Simulation summary

[r2SCAN] Ga₂CoCa (Cmcm, No. 63): average Bader volume per Ca atom = 14.1 Å3, average Bader volume per Co atom = 17.0 Å3, average Bader volume per Ga atom = 20.7 Å3
[r2SCAN] AgPtCa₂ (Fm-3m, No. 225): average Bader volume per Ca atom = 13.6 Å3, average Bader volume per Pt atom = 34.8 Å3, average Bader volume per Ag atom = 28.1 Å3
[r²SCAN+U+rVV10] geminite (CuHAsO₄·H₂O): average Bader volume per Cu atom = 9.4 Å3, average Bader volume per H atom = 1.6 Å3, average Bader volume per As atom = 7.6 Å3, average Bader volume per O atom = 15.2 Å3
[r²SCAN+U+rVV10] WSe6ICl6 (P-1): average Bader volume per W atom = 11.6 Å3, average Bader volume per Se atom = 27.2 Å3, average Bader volume per I atom = 41.6 Å3, average Bader volume per Cl atom = 28.7 Å3